At the HSE06@PBE level, the (11-20) facet of trigonal ordered Ga0.5Al0.5As (P3m1) (film thickness 6.1 Å) shows an E_vac − E_CBM of 4.22 eV.
At the PBE level, the (11-20) facet of hexagonal ordered W0.5Mo0.5Sb (P-6m2) (film thickness 5.4 Å) shows an average nearest-neighbor distance ⟨dNN⟩ of 2.609 Å, a separation of the film's two opposite outermost atomic planes of 4.482 Å and a closest atom–atom distance of 2.250 Å.
At the PBE level, the (11-20) surface of Ga3AsSb2 (P3m1) (4.2 Å film) shows an E_vac − E_CBM of 3.79 eV.
According to PBE+D3(BJ), a S-for-Br substitution in orthorhombic Ti2N2ClBr (Pmm2) (1 of 4 replaced) has a ΔE_sub of 2.14 eV.